{"formula": "Pt2GaSi", "sg": "P21/m", "case": "slab: large", "xc": "RPBE", "remark": "−0.09 eV on another face", "RPBE adsorption energy of H relative to that of CO [eV]": 0.25}